H diffusion along the Σ17 (530)[001] symmetric tilt grain boundary in bcc Mo by r2SCAN (remark: this method missed its lab check) → solute segregation energy from the preferred site in bulk molybdenum (negative for binding) -0.79 eV
Sn diffusion along the coincidence interface of Mo(001) with TiN(001), 8:9 supercell match, relative rotation 45°, with the strain (-0.7% and -0.7%) applied to TiN by PBEsol (remark: the same calculation in r2SCAN missed its lab check; an idealized interface) → solute segregation energy from the preferred site in bulk molybdenum (negative for binding) -1.29 eV
O diffusion along the coincidence interface of Mo(110) with N-terminated wurtzite AlN(000-1), 6:5 supercell match, relative rotation 19.5°, with the strain (1.4% and -0.6%) applied to AlN by RPBE (remark: the same calculation in r2SCAN missed its lab check; an idealized interface) → solute segregation energy from the preferred site in bulk molybdenum (negative for binding) -2.42 eV